Simulation summary

According to r2SCAN-D4//ωB97X-D3(BJ), the gas-phase ligand exchange Co(tmeda)Cl2 + SiH2I2 → Co(tmeda)ClI + SiH2ClI (tmeda: tetramethylethylenediamine) (remark: not checked against measurements) has an activation enthalpy at 298 K (from separated reactants, quartet path) of 42.7 kJ/mol.
At the r2SCAN+rVV10 on rev-vdW-DF2 geometries level, an ordered monolayer of the carboxylic acid C5H10O2 (R-COOH → RCOO* + ½ H2, R = butyl) on clean Cu(110) single-crystal surface (remark: this kind of calculation missed its lab check) shows a packing density with the lowest energy per molecule (out of 3.72, 4.46 and 5.58) of 4.46 molecules/nm².
At the r2SCAN with half a core hole level, an O atom (neighbours Ga at 1.98 Å (which has 5 O), In at 2.07 Å (4 O), In at 2.08 Å (5 O); 3.18 Å from the defect) at an O vacancy (charge +2; the missing O was bonded to 2 In, 1 Ga and 1 Zn; nearest metals In at 2.3 Å, Zn at 2.5 Å, In at 3.0 Å, Ga at 3.3 Å and Ga at 3.4 Å) in a-InGaZnO4 cooled at a rate of 270 × 10¹² K/s (1 eV broadening, energy scale calibrated to ZnO's measured peak) (remark: such values missed their lab check; a learned potential made the glass; includes a lasting rearrangement of the glass) shows an onset of the O K-edge absorption (where the cross-section reaches 0.25 Mb) of 531.23 eV, a centroid of the O K-edge absorption (over 528 to 548 eV) of 538.60 eV, a peak energy of the O K-edge absorption (1st of 4 peaks) of 533.1 eV, a peak energy of the O K-edge absorption (2nd of 4 peaks) of 534.9 eV, a peak energy of the O K-edge absorption (3rd of 4 peaks) of 540.3 eV and a peak energy of the O K-edge absorption (4th of 4 peaks) of 543.9 eV.
At the LDA level, perovskite BaTiO3 with 2 Y for Ba and 2 Al for Ti in 8 formula units (one quasi-random cell, stress-free, space group Cm, pseudocubic axes a ≤ b ≤ c) (remark: the same calculation in PBEsol on the r2SCAN+rVV10 structure missed its lab check) shows an optical permittivity along a of 5.83, an optical permittivity along b of 5.83 and an optical permittivity along c of 5.61.
At the DD-r2SCAN level, the point defect Ru_{Ti} in antiferrodistortive O3SrTi (net spin 3 μB at charge +1 and 2 μB at charge 0) (remark: depends on the cell's size; may include a distortion of the host itself) shows a mass-weighted displacement ΔQ between the charge states (+1/0) of 1.60 amu^½ Å and a largest displacement of an atom between the charge states (+1/0) of 0.09 Å.
According to HSE06 ΔSCF on r2SCAN+rVV10 geometries, a C atom (bonded to 2 H, C and Al, and to Hf of the surface) of intact adsorbed AlEt3 on amorphous HfO2 surface at a coverage of 6.7 F atoms per nm² (coverage 0.84 per nm²) (remark: its lab check passed, but had no case like this; one small patch, and a learned potential made the glass; the surface is metastable, as it has a lower form) has a core-level C 1s binding energy (from the vacuum level of the adsorbate-free surface, calibrated to one measured line) of 289.26 eV.
According to ωB97M-V//ωB97X-D3(BJ), the gas-phase dissociative ionization e⁻ + Zr(OMe)4(OMe2) → Zr(OMe)3(OMe2)⁺ + OCH3 + 2 e⁻ (remark: not checked against measurements) has a thermochemical threshold energy at 0 K of 9.04 eV.
At the HSE06 on r2SCAN geometries level, an In atom (bonded to 6 O and 1 H; to 6 O without the defect; 1.97 Å from the defect) at interstitial H (charge -1; as H on metal; nearest metals In at 1.8 Å, In at 2.0 Å, Ga at 2.7 Å, Ga at 2.9 Å and Ga at 3.0 Å) in amorphous In-Ga-O with In:Ga = 1:2 (remark: such values missed their lab check, which had only other elements; a learned potential made the glass; usually not the lowest form at this charge) shows a quadrupole coupling C_Q of ¹¹⁵In of 146 MHz.